CsBrF4 [Immm] | r²SCAN+rVV10 | calculated density: 4.26 g/cm³ | formation energy with respect to competing phases: -60 meV/atom | cohesive energy: 2.77 eV atom⁻¹
Na2P2S6 [P21/m] | r2SCAN meta-GGA | calculated density: 2.07 g/cm³ | formation energy with respect to competing phases: -11 meV/atom | cohesive energy: 3.36 eV atom⁻¹
Sr3InP3 [Pnma] | r2SCAN meta-GGA | calculated density: 4.02 g/cm³ | formation energy with respect to competing phases: -32 meV/atom | cohesive energy: 3.73 eV atom⁻¹ [expt.: density 4.06 g/cm³ (orthorhombic, X-ray density)]
Ge2V2O7 [C2/c] | r²SCAN+U | calculated density: 4.26 g/cm³ | formation energy with respect to competing phases: 58 meV/atom